First-principles data

gaseous RhCp(CO)(PF3) by PBE0-D3(BJ) → molecular dipole moment 2.97 D, HOMO level -6.15 eV, computed ε$_{LUMO}$ − ε$_{HOMO}$ 4.89 eV, ZPE 272.6 kJ/mol, standard molar entropy at 298 K 462 J/(mol K), ω of the strongest IR band (harmonic) 2112 cm⁻¹
single gas-phase pair of neutral Ar and Zn atoms, lowest-lying state found, taken as positive with the positive pole at Zn by scalar-relativistic r2SCAN → dipole moment function μ(R) at R = 3 Å -0.72 D, dipole moment function μ(R) at R = 3.25 Å -0.43 D, dipole moment function μ(R) at R = 3.5 Å -0.25 D
single gas-phase pair of neutral Mg and Cd atoms, lowest-lying state found, taken as positive with the positive pole at Cd by scalar-relativistic r2SCAN → dipole moment function μ(R) at R = 0.5 Å 0.67 D, dipole moment function μ(R) at R = 0.6 Å 1.39 D, dipole moment function μ(R) at R = 0.7 Å 1.39 D, dipole moment function μ(R) at R = 0.8 Å 1.39 D, dipole moment function μ(R) at R = 0.9 Å 0.29 D, dipole moment function μ(R) at R = 1 Å -0.52 D
single gas-phase pair of neutral O and Os atoms, lowest-lying state found, taken as positive with the positive pole at Os by scalar-relativistic r2SCAN → dipole moment function μ(R) at R = 1.1 Å -2.13 D, dipole moment function μ(R) at R = 1.2 Å -1.19 D, dipole moment function μ(R) at R = 1.3 Å -0.36 D, dipole moment function μ(R) at R = 1.4 Å 0.39 D, dipole moment function μ(R) at R = 1.5 Å 1.08 D